DFT results

We ran LAK on r²SCAN geometries on a Zn atom (bonded to 5 O; to 6 O without the defect; 3.98 Å from the defect) at interstitial H (charge -1; as H on metal; nearest metals Zn at 1.7 Å, In at 1.9 Å, Zn at 2.6 Å, Ga at 2.8 Å and Ga at 3.0 Å) in amorphous InGaZnO4 generated with a cooling rate of 270 K/ps (remark: such values missed their lab check; a learned potential made the glass; usually not the lowest form at this charge) and found that its ⁶⁷Zn NQCC (C_Q) is -19.2 MHz.